Q: What does r2SCAN meta-GGA give for trigonal Ba3CaGe2O6 (P-3m1)?
A: The d_NN(Ge–O) is 1.85 Å, the d_NN(Ca–O) is 2.29 Å and the d_NN(Ba–O) is 2.80 Å.

Task: estimate the r2SCAN+rVV10 result for zinc blende InSb.
Answer: d_NN(In–Sb) 2.82 Å

Task: estimate the r2SCAN meta-GGA result for orthorhombic Gd(SeO3)Cl (Pnma).
Answer: d_NN(Se–O) 1.67 Å, d_NN(Gd–O) 2.24 Å and d_NN(Gd–Cl) 2.76 Å

Task: estimate the r2SCAN meta-GGA result for tetragonal Y2O2Te (I4/mmm).
Answer: d_NN(Y–O) 2.24 Å and d_NN(Y–Te) 3.44 Å

Q: What does r2SCAN meta-GGA give for monoclinic Be2Sn2As3P (C2)?
A: The d_NN(Be–P) is 2.19 Å, the d_NN(Be–As) is 2.28 Å and the d_NN(Sn–P) is 2.54 Å.

Task: estimate the r2SCAN meta-GGA result for cubic Sr2LaSbO6 (Pn-3).
Answer: d_NN(Sb–O) 1.99 Å, d_NN(La–O) 2.36 Å and d_NN(Sr–O) 2.54 Å

Q: What does r2SCAN meta-GGA give for orthorhombic AgTiF5 (Immm)?
A: The d_NN(Ti–F) is 1.83 Å and the d_NN(Ag–F) is 2.35 Å.

Task: estimate the r2SCAN meta-GGA result for monoclinic Pd2F5 (C2/c).
Answer: d_NN(Pd–F) 2.01 Å

Q: What does r2SCAN+rVV10 give for triclinic CaPO3F·2H2O (P-1)?
A: The d_NN(H–O) is 0.97 Å, the d_NN(P–O) is 1.51 Å, the d_NN(P–F) is 1.60 Å and the d_NN(Ca–O) is 2.30 Å.

Q: What does r2SCAN+U give for monoclinic MgV3O8 (C2/c)?
A: The d_NN(V–O) is 1.62 Å and the d_NN(Mg–O) is 1.98 Å.

Task: estimate the r2SCAN meta-GGA result for CuMoO3F2 (P21/m).
Answer: d_NN(Mo–O) 1.73 Å, d_NN(Cu–O) 1.89 Å and d_NN(Cu–F) 1.92 Å

Q: What does r2SCAN+rVV10 give for wurtz-stannite Ag2CdSnS4?
A: The d_NN(Sn–S) is 2.40 Å, the d_NN(Ag–S) is 2.51 Å and the d_NN(Cd–S) is 2.52 Å.

Q: What does r2SCAN meta-GGA give for trigonal LaAlIrO6 (P-31c)?
A: The d_NN(Al–O) is 1.90 Å, the d_NN(Ir–O) is 1.93 Å and the d_NN(La–O) is 2.44 Å.

Q: What does r2SCAN meta-GGA give for orthorhombic Pb3ZrF10 (Cmcm)?
A: The d_NN(Zr–F) is 2.05 Å and the d_NN(Pb–F) is 2.52 Å.

Q: What does r2SCAN meta-GGA give for tetragonal Mg2SnSiN4 (I-42m)?
A: The d_NN(Si–N) is 1.77 Å, the d_NN(Mg–N) is 2.06 Å and the d_NN(Sn–N) is 2.09 Å.

Task: estimate the r2SCAN meta-GGA result for Ba3Ga2O6 (I4/mmm).
Answer: d_NN(Ga–O) 1.87 Å and d_NN(Ba–O) 2.74 Å